crystal	space group	system	method	remark	result
CdCl2-type CoCl2	R-3m	sheet, 4 layers	rVV10	-	mean distance to the nearest neighbour 2.455 Å; height between the outermost atoms 19.77 Å; mean spacing of the layers 5.696 Å
TiPtSi	Pnma	In substituting for Si, 1 in 8	PET-MAD-S 1.6 (machine-learned potential)	-	substitution energy 2.09 eV
NaSnP	P63mc	(11-20) surface, 7.9 Å film	TPSS	-	electron affinity 2.57 eV
Al<sub>2</sub>Ga<sub>2</sub>PBi<sub>2</sub>Sb	C2	-	PBEsol+D3	doubtful: it includes the strain energy of another functional's geometry	energy of mixing from Ga4PBi2Sb and Al4PBi2Sb in the I-42m structure 3.714 meV/atom